Computed values

At the transition-state theory on HSE06-D3(BJ)//r2SCAN+rVV10 level, the reaction O-H* + Ru(tmm)(CO)3 → O-Ru(CO)3(tmm·H)* (Ru(tmm)(CO)3 = tricarbonyl(trimethylenemethane)ruthenium) at a full inhibitor layer of butylphosphonic acid (bound by BuPO3H2 + OH* → PC4H10O3* + H2O; 4.5 per nm²) on monoclinic ZrO2(-111), hydroxylated (4.5 bridging OH per nm²) (cell footprint 1.33 nm², gas pressure set to 10 Pa) (remark: not checked against measurements; a structure isn't fully relaxed; from a constrained structure, not a true saddle; other bonds change too; the reference layer relaxed to a lower form; with estimated vibrations) shows a log10 of the first-order rate constant for reaction of the adsorbed species, in s⁻¹, at 250 °C of -56.6.
At the transition-state theory on optB88-vdW//r2SCAN+rVV10 level, the reaction [C5H7O2]* + MoCl5 → Cl* + [C5H7O2]MoCl4* at a full inhibitor layer of acetylacetone (enol) (bound by Hacac + OH* → C5H7O2* + H2O; 3.1 per nm²) on a-Ta2O5 with a surface OH coverage of 4.7 per nm² (cell footprint 1.27 nm², gas pressure set to 10 Pa) (remark: not checked against measurements; a higher saddle may lie on the way; an unconfirmed saddle; one patch of a glass that a learned potential made; the slab has a lower form; with estimated vibrations) shows a log10 of the first-order rate constant for reaction of the adsorbed species, in s⁻¹, at 400 °C of 1.9.
According to transition-state theory on rev-vdW-DF2//r2SCAN+rVV10, the reaction O-[C2H6ClSi]* + Ru(EtCp)2 → O-Ru(EtCp)* + [C2H6ClSi]EtCp (Ru(EtCp)2 = bis(ethylcyclopentadienyl)ruthenium) at a full inhibitor layer of dichlorodimethylsilane (bound by SiMe2Cl2 + H* → SiC2H6Cl* + HCl; 2.8 per nm²) on a-SiO2 with a surface OH coverage of 4.1 per nm² (cell footprint 1.45 nm², gas pressure set to 10 Pa) (remark: not checked against measurements; from a constrained structure, not a true saddle; one patch of a glass that a learned potential made; the slab has a lower form; with estimated vibrations) has a log10 of the first-order rate constant for reaction of the adsorbed species, in s⁻¹, at 250 °C of -36.4.
At the transition-state theory on rev-vdW-DF2//r2SCAN+rVV10 level, the reaction Mo(NtBu)2(NMe2)2 → Mo(NtBu)(NMe2)2* + NtBu* (Mo(NtBu)2(NMe2)2 = bis(tert-butylimido)bis(dimethylamido)molybdenum) at a full inhibitor layer of aniline (bound by aniline → C6H6N* + ½ H2; 2.6 per nm²) on clean Mo(110) (cell footprint 1.54 nm², gas pressure set to 10 Pa) (remark: not checked against measurements; from a constrained structure, not a true saddle; its electronic state is in doubt; with estimated vibrations) shows a log10 of the first-order rate constant for reaction of the adsorbed species, in s⁻¹, at 250 °C of -59.9.
According to transition-state theory on rev-vdW-DF2//r2SCAN+rVV10, the reaction O-H* + Ru(EtCp)2 → O-Ru(EtCp)* + EtCpH (Ru(EtCp)2 = bis(ethylcyclopentadienyl)ruthenium) at a full inhibitor layer of (dimethylamino)trimethylsilane (bound by SiMe3(NMe2) + H* → SiC3H9* + C2H7N; 3.4 per nm²), less one molecule per cell, on Si(100)-(2×1) surface with one OH and one H per dimer and all OH groups aligned on one side of the row (cell footprint 1.18 nm², gas pressure set to 10 Pa) (remark: not checked against measurements; a higher saddle may lie on the way; a spectator ligand has slipped on or left its metal; an unconfirmed saddle; with estimated vibrations) has a log10 of the first-order rate constant for reaction of the adsorbed species, in s⁻¹, at 250 °C of -24.8.
According to transition-state theory on HSE06-D3(BJ)//r2SCAN+rVV10, the reaction [C6H6N]* + MoOCl4 → Cl* + [C6H6N]MoOCl3 at a full inhibitor layer of aniline (bound by aniline + OH* → C6H6N* + H2O; 4.5 per nm²) on a-Al2O3 with a surface OH coverage of 7.2 per nm² (cell footprint 1.11 nm², gas pressure set to 10 Pa) (remark: not checked against measurements; a higher saddle may lie on the way; from a constrained structure, not a true saddle; its electronic state is in doubt; one patch of a glass that a learned potential made; the adsorbed precursor is ionized, so this holds only at about one per cell; the constraint may raise the top; the slab has a lower form; with estimated vibrations) has a log10 of the first-order rate constant for reaction of the adsorbed species, in s⁻¹, at 400 °C of -12.1.
At the transition-state theory on optB88-vdW//r2SCAN+rVV10 level, the reaction [C6H5N]H* + Ru(dmpd)2 → [C6H5N]Ru(dmpd)* + Hdmpd (Ru(dmpd)2 = bis(2,4-dimethylpentadienyl)ruthenium) at a full inhibitor layer of aniline (bound by aniline → C6H6N* + ½ H2; 1.9 per nm²) on bare Ru(0001) (1.57 nm² cell, gas at 10 Pa) (remark: not checked against measurements; a spectator ligand has slipped on or left its metal; with estimated vibrations) shows a log10 of the first-order rate constant for reaction of the adsorbed species, in s⁻¹, at 250 °C of -6.9.
At the transition-state theory on optB88-vdW//r2SCAN+rVV10 level, the reaction O-H* + Ru(tmm)(CO)3 → O-Ru(CO)3(tmm·H)* (Ru(tmm)(CO)3 = tricarbonyl(trimethylenemethane)ruthenium) at a full inhibitor layer of butanethiol (bound by BuSH + OH* → C4H9S* + H2O; 2.7 per nm²), less one molecule per cell, on a-TiO2 with a surface OH coverage of 4.1 per nm² (cell footprint 1.46 nm², gas pressure set to 10 Pa) (remark: not checked against measurements; one patch of a glass that a learned potential made; with estimated vibrations) shows a log10 of the first-order rate constant for reaction of the adsorbed species, in s⁻¹, at 250 °C of 4.2.
At the transition-state theory on ωB97M-V//r2SCAN+rVV10 level, the reaction aniline → NHPh* + H* (by N-H scission) on hydroxyl-covered (-111) face of monoclinic-phase HfO2 with 2.3 singly coordinated and 2.3 bridging OH species per nm² (cell footprint 1.31 nm², gas pressure set to 10 Pa) (remark: r2SCAN+rVV10 missed its lab check on sticking probabilities; the adsorbed and transition states count from slightly different forms of the surface; the reference surface relaxed to a lower form; the surface rearranged as it relaxed; with estimated vibrations) shows a log10 of the first-order rate constant for reaction of the adsorbed species, in s⁻¹, at 250 °C of 3.0.
According to transition-state theory on ωB97M-V//r2SCAN+rVV10, the reaction Mo(CO)6 → MoC6O6(NH2)* (in which the surface's Si-N bond parts, with what it took from the surface in brackets) at a full inhibitor layer of 2,2,6,6-tetramethyl-3,5-heptanedione (enol) (bound by Hthd + NH2* → C11H19O2* + NH3; 1.7 per nm²), less one molecule per cell, on non-crystalline Si3N4 with 4.3 surface NH2 and 4.3 surface NH per square nanometer (cell footprint 1.16 nm², gas pressure set to 10 Pa) (remark: not checked against measurements; its edge-sharing tetrahedra may be unusually reactive; one patch of a glass that a learned potential made; the reference layer relaxed to a lower form; the slab has a lower form; with estimated vibrations) has a log10 of the first-order rate constant for reaction of the adsorbed species, in s⁻¹, at 250 °C of -5.3.
At the transition-state theory on HSE06-D3(BJ)//r2SCAN+rVV10 level, the reaction [C2H3O2]* + Hf(NMe2)4 → NMe2* + [C2H3O2]Hf(NMe2)3 (Hf(NMe2)4 = tetrakis(dimethylamido)hafnium) at a full inhibitor layer of acetic acid (bound by AcOH + OH* → C2H3O2* + H2O; 3.4 per nm²), less one molecule per cell, on amorphous WO3 with 4.1 OH/nm² (model of the native oxide on W) (cell footprint 1.46 nm², gas pressure set to 10 Pa) (remark: not checked against measurements; from a constrained structure, not a true saddle; its electronic state is in doubt; may be too low, as electrons probably enter the slab's coarsely sampled conduction band; one patch of a glass that a learned potential made; with estimated vibrations) shows a log10 of the first-order rate constant for reaction of the adsorbed species, in s⁻¹, at 250 °C of -7.0.
According to transition-state theory on rev-vdW-DF2//r2SCAN+rVV10, the reaction Hf(NMe2)4 → Hf(NMe2)3* + NMe2* (Hf(NMe2)4 = tetrakis(dimethylamido)hafnium) at a full inhibitor layer of 3-hexyne (bound by hexyne → C6H9* + ½ H2; 3.4 per nm²), less one molecule per cell, on clean W(110) (cell footprint 1.48 nm², gas pressure set to 10 Pa) (remark: not checked against measurements; with estimated vibrations) has a log10 of the first-order rate constant for reaction of the adsorbed species, in s⁻¹, at 250 °C of -4.6.
According to transition-state theory on optB88-vdW//r2SCAN+rVV10, the reaction HfCl4 → HfCl3* + Cl* at a full inhibitor layer of acetic acid (bound by AcOH + OH* → C2H3O2* + H2O; 3.8 per nm²), less one molecule per cell, on disordered RuO2 layer on Ru(0001), with 3.8 OH per nm² (a model of ruthenium's native oxide) (cell footprint 1.57 nm², gas pressure set to 10 Pa) (remark: not checked against measurements; its electronic state is in doubt; one patch of a glass that a learned potential made; the reference layer relaxed to a lower form; with estimated vibrations) has a log10 of the first-order rate constant for reaction of the adsorbed species, in s⁻¹, at 250 °C of 8.9.
According to transition-state theory on optB88-vdW//r2SCAN+rVV10, the reaction [C5H7O2]* + MoCp2H2 → H* + [C5H7O2]MoH(C5H5)2* (MoCp2H2 = bis(cyclopentadienyl)dihydridomolybdenum) at a full inhibitor layer of acetylacetone (enol) (bound by Hacac → C5H7O2* + ½ H2; 3.4 per nm²), less one molecule per cell, on clean TiN(100) (cell footprint 1.78 nm², gas pressure set to 10 Pa) (remark: not checked against measurements; from a constrained structure, not a true saddle; the constraint may raise the top; with estimated vibrations) has a log10 of the first-order rate constant for reaction of the adsorbed species, in s⁻¹, at 250 °C of -16.9.
At the transition-state theory on rev-vdW-DF2//r2SCAN+rVV10 level, the reaction [C6H4N3]* + Hf(NMe2)4 → NMe2* + [C6H4N3]Hf(NMe2)3* (Hf(NMe2)4 = tetrakis(dimethylamido)hafnium) at a full inhibitor layer of benzotriazole (bound by benzotriazole → C6H4N3* + ½ H2; 4.7 per nm²), less one molecule per cell, on clean Cu(111) (cell footprint 1.48 nm², gas pressure set to 10 Pa) (remark: not checked against measurements; an unconfirmed saddle; with estimated vibrations) shows a log10 of the first-order rate constant for reaction of the adsorbed species, in s⁻¹, at 250 °C of -12.9.
At the transition-state theory on HSE06-D3(BJ)//r2SCAN+rVV10 level, the reaction MoO2Cl* + H2 → (MoO2Cl·H2)* (with its H-H bond parted) on amorphous MoO3 with 4.1 OH per nm² (a model of molybdenum's native oxide), carrying the product of O-H* + MoO2Cl2 → O-MoO2Cl* + HCl (1.46 nm² cell, gas at 10 Pa) (remark: not checked against measurements; a structure isn't fully relaxed; one patch of a glass that a learned potential made; the path was followed in a higher electronic state; the precursor's own reaction is doubtful; with estimated vibrations) shows a log10 of the first-order rate constant for reaction of the adsorbed species, in s⁻¹, at 250 °C of -7.1.
At the transition-state theory on HSE06-D3(BJ)//r2SCAN+rVV10 level, the reaction O-H* + Ru(cymene)(chd) → O-Ru(chd)(cymene·H)* (Ru(cymene)(chd) = (1,3-cyclohexadiene)(p-cymene)ruthenium) on Cu2O(100) surface bearing 5.6 bridging OH groups per nm², representing the native oxide of copper (cell footprint 1.43 nm², gas pressure set to 10 Pa) (remark: r2SCAN+rVV10 missed its lab check on sticking probabilities; a lower path may exist; crowded by its periodic images; with estimated vibrations) shows a log10 of the first-order rate constant for reaction of the adsorbed species, in s⁻¹, at 250 °C of -9.7.